PBE+D3(BJ) run on cubic Al1 B1 Be1 (F-43m), (110)-oriented surface, 7.0 Å slab finished: mean density of states in a window of roughly ±0.2 eV centred on EF = 0.072 states/eV per atom